Calculated properties

Q: What does RPBE on rescaled PBEsol geometries give for the surface step with line direction [1-10] on the (110) plane of WSi₂ (C11b structure, unreconstructed, one layer high, from the vicinal (2 2 -1) surface with terraces 15.6 Å wide, third lowest-energy edge termination in PBEsol at midway chemical potentials, whose least coordinated atom is W with 5 neighbours, with 1 fewer Si atom per period than the crystal and its terraces would have) (remark: the same calculation in r2SCAN+rVV10 missed its lab check; the unreconstructed terrace may be unstable against steps)?
A: The E_step per period (μ halfway between the pure-element limits) is 1523 meV, the step energy per unit length at chemical potentials midway between the pure-element limits is 332.2 meV/Å, the tungsten-rich step-edge formation energy per repeat (μ_W at its pure-element value) is 1292 meV and the silicon-rich step-edge formation energy per repeat (μ_Si at its pure-element value) is 1754 meV.